| compound | space group | functional | remark | ΔEf [eV/atom] |
|---|---|---|---|---|
| HfTaGe4 | C2/m | GGA-PBEsol | - | -0.3 |
| ordered Na0.5K0.5F | R-3m | HSE06 hybrid DFT | - | -2.8 |
| AlCuHf | P4/nmm | optPBE-vdW | - | -0.3 |
| TiLi2Cl6 | R-3 | SevenNet-l3i5+D3(BJ) (machine-learned potential) | - | -1.8 |
| BiSeO | I4/mmm | GGA-PBEsol | - | -0.8 |
| MgCdSi2Sb4 | I-4 | r2SCAN+rVV10 | - | 0.0 |
| MgRbTeI | P3m1 | HSE06 hybrid DFT | doubtful: it includes the strain energy of another functional's geometry | -1.3 |
| CuMn3Au8 | C2/m | GGA-PBEsol | - | 0.0 |
| Ti2Si | I4/mcm | RPA@r2SCAN | - | -0.6 |
| TiZn2GeO6 | R3 | SevenNet-l3i5+D3(BJ) (machine-learned potential) | - | -2.0 |
| Cu3Al2NiO6 | C2/m | GGA-PBEsol | doubtful: it relaxed to a cell whose proportions differ from the given one's by over 8% | -1.6 |
| Ta3NbN4 | P-6m2 | SCAN | doubtful: it includes the strain energy of another functional's geometry | -1.3 |
| ordered Sb2Se0.5S0.5 | P-1 | optB88-vdW | doubtful: it includes the strain energy of another functional's geometry | 0.0 |
| AuSr2 | Cmce | DFT-LDA | - | -0.5 |
| AgTlGeF6 | P312 | GGA-PBEsol | - | -2.0 |
| ordered In0.5Ga0.5As0.25Sb0.75 | P-4m2 | r2SCAN+SOC | - | -0.3 |